{"formula": "Mg2Zn3O5", "sg": "R3m", "xc": "PBEsol", "hole effective mass (harmonic mean over directions) [m_0]": 0.722}
{"formula": "cotunnite (PbCl2)", "sg": "Pnma", "case": "+4.5% biaxial strain in the (001) plane, other dimensions held", "xc": "PBEsol", "hole effective mass (harmonic mean over directions) [m_0]": 2.899, "strain energy Es [meV/atom]": 18.57, "⟨σ∥⟩ (tension positive) [GPa]": 2.434}
{"formula": "InScO3", "sg": "R-3", "xc": "PBEsol", "remark": "doubtful", "hole effective mass (harmonic mean over directions) [m_0]": 1.776}
{"formula": "smithsonite (zinc carbonate)", "sg": "No. 167", "case": "+3% (101̄0) biaxial strain, out-of-plane dimension fixed", "xc": "PBE", "hole effective mass (harmonic mean over directions) [m_0]": 1.730, "strain energy Es [meV/atom]": 11.72, "⟨σ∥⟩ (tension positive) [GPa]": 6.182}
{"formula": "SnSi₉", "sg": "No. 82", "xc": "GFN1-xTB (tight binding)", "hole effective mass (harmonic mean over directions) [m_0]": 0.274, "G_VRH [GPa]": 43.45, "aggregate Young's modulus Y (VRH) [GPa]": 111.5, "C11 [GPa]": 135.4, "C12 [GPa]": 56.50}
{"formula": "germanium diselenide", "case": "nanosheet, at the lattice parameters of HfSe₂", "xc": "r²SCAN", "hole effective mass (harmonic mean over directions) [m_0]": 0.329}
{"formula": "Hf₂GeSiO₈", "sg": "No. 119", "xc": "PBEsol+U", "hole effective mass (harmonic mean over directions) [m_0]": 2.507}
{"formula": "CdMnS₂", "sg": "No. 8", "case": "+2.4% [100] uniaxial strain", "xc": "PBE", "remark": "doubtful", "hole effective mass (harmonic mean over directions) [m_0]": 0.851}